Calculated properties

* CoPt4Cu3 [I4/mmm]: HSE (remark: doubtful: it includes the strain energy of another functional's geometry) E_f -0.25 eV per atom
* Mg4ZnSeTe4 [R3m]: SevenNet-l3i5 (machine-learned potential) E_f -0.86 eV per atom
* WMnFeAl [F-43m]: WC E_f -0.25 eV per atom
* BaOsGeO6 [P312]: GGA-PBEsol E_f -1.79 eV per atom
* Ti3Co2NiSi3 [P3m1]: BEEF-vdW E_f -0.42 eV per atom
* PdSnS [Pca2_1]: LAK (remark: doubtful: it includes the strain energy of another functional's geometry) E_f -0.45 eV per atom
* Na2TlInCl4 [Imma]: LDA (remark: doubtful: it includes the strain energy of another functional's geometry) E_f -1.50 eV per atom
* Au5SnAs2 [Immm]: optB86b-vdW (remark: doubtful: it includes the strain energy of another functional's geometry) E_f 0.10 eV per atom